First-principles data

Formula, Case, Theory, Remark, Initial-state contribution to the substrate-referenced germanium 3d5/2 binding-energy shift [eV]
bare Ge(100) in the p(2×2) buckled-dimer reconstruction, "surface Ge atom (bonded to 3 Ge, and to F of the adsorbate; 0.5 Å below the adsorbate-free surface's top heavy atom; one of 2 alike) beside the adsorbed product of the step WF5* → WF4* + F* (earlier: WF6 dissociates at its bond to F), surface coverage 0.78 nm⁻²", r2SCAN ΔSCF on r2SCAN+rVV10 geometries, "its lab check passed, but had no case like this; a 3p hole stands in for the 3d one; the product may have lower forms", 0.08